Simulation summary

compound & system & functional & remark & result \\
\hline
surface obtained by adding 13.5 F atoms per nm² to pristine Si(100) with tilted dimers in p(2×2) order & one impact of a neutral 5 eV Cl atom, incident along the normal, aimed at a point 0.1 Å from the highest Si atom, on a line that passes 1.30 Å from F 0.8 Å above the top and 1.50 Å from F 0.6 Å above the top, slab at 0 K, depths below the host's highest atom, negative above it & r2SCAN molecular dynamics & one trajectory, not a mean & rise in potential energy 116.3 fs into the simulation 1.92 eV; rise in potential energy 158.7 fs into the simulation 1.93 eV; rise in potential energy 201.5 fs into the simulation 1.71 eV; rise in potential energy 242.1 fs into the simulation 1.35 eV \\
A-type lanthanum sesquioxide & pair made of substitutional Hf on the La site and the O self-interstitial, charge +2, spin 1/2, about C1 symmetry, nucleus: La with 7 O at 2.32 to 2.73 Å, 2.65 Å from the atom with the most spin & HSE06 & - & spin density integrated over the atom's Voronoi cell 0.009 electrons; l = 0 projected spin population in the atom's PAW sphere 0.001 electrons; l = 1 component of the spin population in the atom's PAW sphere 0.007 electrons; d-projected spin magnetization within the atom's PAW sphere -0.001 electrons; f-projected spin magnetization within the atom's PAW sphere 0.002 electrons \\
ZrO2 in the tetragonal P42/nmc phase with 6.25% yttrium and 6.25% vanadium substitution on the cation sublattice & stress-free, one quasi-random Zr28Y2V2O64 cell & HSE06 on r2SCAN+rVV10 geometries & not checked against measurements & top of the occupied states relative to that of the polar Pca2_1 phase, anion-aligned -0.09 eV; conduction-band offset relative to the polar Pca21 phase (anion-aligned) 0.49 eV \\
Si–O bond cleavage in SiF3-OSiH3 (a cluster model of SiO2) by HF2⁻ in aqueous solution & 2 further explicit waters, etchant at 1 mol/L, associative path & B3LYP-D4/C-PCM & this method missed its lab check; rough, as its top isn't a saddle & ΔG at 25 °C from the lower to the upper of the two points defining the ωB97M-V barrier 28.1 kJ mol⁻¹ \\
product complex of the gas-phase ligand exchange Ir(acac)(cod) + Al(CH3)2Cl → Ir(cod)Cl + Al(acac)(CH3)2 & singlet; acac: acetylacetonate, cod: 1,5-cyclooctadiene & ωB97X-D3(BJ) & - & Al-O internuclear distance for the bond formed in going from reactants to products 1.86 Å; aluminum-oxygen bond order from Mayer analysis for the bond that the reaction forms 1.36 \\
monoclinic (P21/c) Hf0.75Zr0.25O2 with Sc on 12.5% of the cation sites and compensating vacancies on 3.12% of the O sites & stress-free, one quasi-random Hf21Zr7Sc4O62 cell & PBEsol & not checked against measurements & total energy difference with respect to the polar Pca2_1 polymorph -52.5 meV per formula unit \\
surface step CH2CHCHCH2* + O* → CH2CHCHCH* + OH* on the (100) face of iridium & - & harmonic transition-state theory on optB88-vdW//rev-vdW-DF2 & the same calculation in rev-vdW-DF2 missed its lab check on barriers & log10 of the forward rate coefficient in s⁻¹ per surface site at 200 °C, for unit coverages of the reactants 2.7; log10 of the forward rate coefficient in s⁻¹ per surface site at 300 °C, for unit coverages of the reactants 4.4; log10 of the forward rate coefficient in s⁻¹ per surface site at 400 °C, for unit coverages of the reactants 5.6; base-10 logarithm of the per-site reverse rate constant in s⁻¹ at 300 °C and unit coverages 2.7 \\
cubic boron nitride & substitutional vanadium on the B site, charge 0, spin 1, about Td symmetry, nucleus: B with 4 N at 1.56 to 1.57 Å, 4.42 Å from the atom with the most spin, mean of 12 alike & HSE06 & in a test radical the isotropic part was over 25% off the all-electron value & principal ¹¹B hyperfine coupling constant of smallest magnitude -0.27 MHz; principal ¹¹B hyperfine coupling constant with the second-largest absolute value -0.32 MHz; largest-magnitude principal value of A(¹¹B) 0.53 MHz; core-polarization contribution to the ¹¹B isotropic hyperfine coupling constant 0.00 MHz \\
NH2/NH-terminated β-Si3N4(0001) with 6.0 NH2 nm⁻² and 6.0 NH nm⁻² & N atom (in Cl4H3N2Si2; bonded to H, N and Si; accepting an H bond from N) of the adsorbed product of the step N-Si(SiCl3)Cl2* + N2H4 → N-Si(SiCl3)Cl(NHNH2)* + HCl (earlier: Si2Cl6 binds at N-H and loses Cl as HCl; SiCl3 = trichlorosilyl), coverage 0.67 per nm² & r2SCAN ΔSCF on r2SCAN+rVV10 geometries & its lab check passed, but had no case like this; the product may have lower forms & N 1s binding energy (referenced to the vacuum level of the adsorbate-free surface, calibrated to one measured line) 403.79 eV; binding energy offset of the nitrogen 1s photoemission peak from the substrate's own peak 3.37 eV; initial-state part of BE(N 1s) − BE(substrate N 1s) 2.51 eV; final-state contribution to the N 1s core-level shift relative to the substrate peak 0.86 eV \\
silicon-rich amorphous SiN:H network in which H makes up 13% of the atoms (Si52N56H16 cell) & reaction Si-H + NH3 → Si-NH2 + H2 of one molecule with one Si-H bond, at one 1.49 Å bond picked for a low transition state, with the attacked Si bonded to 2 H and 2 N, and the leaving H to 1 Si, in the product & r2SCAN+rVV10 & the glass is a bond-switching model & separation between the Si under attack and the incoming molecule's N 1.70 Å \\
amorphous In-Ga oxide (In:Ga = 2:1) & In atom (bonded to 6 O at 2.02 to 2.27 Å), defect-free, quenched sample 6 & LAK on r2SCAN geometries & such values missed their lab check, which had only other elements; a learned potential made the glass & ¹¹⁵In quadrupole coupling C_Q (eQV_zz/h) -208 MHz \\
gaseous Ta(NtBu)H3 & name: (tert-butylimido)trihydridotantalum & G0W0@ωB97X-D3(BJ)//ωB97X-D3(BJ) & not checked against measurements & binding energy of occupied level 13, counted from the highest, with levels of like energy grouped 26.8 eV \\